First-principles data

Task: estimate the DD-PBE0 on HSE06 geometries result for Pt on the Al site (Pt_Al) in wurtzite aluminum nitride [#186] (charge +2, spin 1/2, about Cs symmetry, nucleus: N with 4 Al at 1.86 to 1.91 Å, 4.78 Å from the atom with the most spin, mean of 2 alike).
Answer: isotropic hyperfine parameter A_iso of ¹⁴N 2.57 MHz, axial part b of the ¹⁴N hyperfine interaction (A∥ = a_iso + 2b) 1.07 MHz, ¹⁴N NQCC 0.06 MHz and spin density integrated over the atom's Voronoi cell 0.019 electrons

Q: What does DD-PBE0 on HSE06 geometries give for F on N's site next to Zn on Ga's site in wurtzite GaN [P63mc] (charge 0, spin 1/2, about C1 symmetry, nucleus: N with 4 Ga at 1.93 to 1.95 Å, 1.95 Å from the atom with the most spin) (remark: this charge is never the stable one)?
A: The isotropic hyperfine parameter A_iso of ¹⁴N is 35.1 MHz, the axial part b of the ¹⁴N hyperfine interaction (A∥ = a_iso + 2b) is 3.33 MHz, the ¹⁴N NQCC is 0.11 MHz and the spin density integrated over the atom's Voronoi cell is 0.076 electrons.